{"formula": "Nb2Rh", "sg": "I4/mcm, No. 140", "case": "(101) face, 8.0 Å film", "xc": "HSE06 hybrid DFT", "computed band-gap energy [eV]": 0.00}
{"formula": "MnTe2S6", "sg": "C2/m, No. 12", "case": "neutral manganese antisite on the tellurium site, 27-atom cell", "xc": "DFT-LDA", "total spin moment per cell [Bohr magnetons]": 12, "maximum atom-resolved spin moment [Bohr magnetons]": 3.265}
{"formula": "FeCo2Ga", "sg": "Fm-3m, No. 225", "xc": "SOGGA", "density of states within about 0.4 eV of the Fermi energy [states/eV per atom]": 0.485, "spin polarisation in the vicinity of the Fermi level [%]": -10.25, "maximum atom-resolved spin moment [Bohr magnetons]": 2.729}
{"formula": "Th2S2SeH2", "sg": "R-3m, No. 166", "case": "two-dimensional structure, 1 layer", "xc": "HSEsol", "CBM depth below vacuum [eV]": 4.29}
{"formula": "CrRu2", "sg": "Pnma", "case": "(010) surface, 6.0 Å film", "xc": "DFT (PBEsol)", "computed band-gap energy [eV]": 0.00}
{"formula": "Hf2TiPt2Ni2As4", "sg": "Pm, No. 6", "xc": "DFT (PBEsol)", "density of states within about 0.4 eV of the Fermi energy [states/eV per atom]": 0.359}
{"formula": "W3MoS5Te3", "sg": "Pm", "case": "neutral Te vacancy (site 2 of 3), 24-atom cell", "xc": "r2SCAN+rVV10", "average outward displacement of the defect's nearest neighbors [Å]": -0.133, "largest displacement of a host atom [Å]": 0.175}
{"formula": "Lu3AlO6", "sg": "R-3, No. 148", "case": "neutral aluminum antisite on the lutetium site, 40-atom cell, from the pure elements", "xc": "SOGGA", "remark": "doubtful: it includes the strain energy of another functional's geometry", "defect formation energy [eV]": 2.63}